{"formula": "CuCdTeI", "sg": "No. 156", "xc": "r2SCAN with spin-orbit coupling", "coefficient of the k-linear term in the valence-band-edge spin splitting calculated with r2SCAN [eV Å]": 0.05, "ΔE_valley (VBM, r2SCAN) [meV]": 0.000}
{"formula": "defect chalcopyrite Hg2GeSe4", "xc": "r2SCAN with spin-orbit coupling", "coefficient of the k-linear term in the valence-band-edge spin splitting calculated with r2SCAN [eV Å]": 0.04, "ΔE_valley (VBM, r2SCAN) [meV]": 0.000}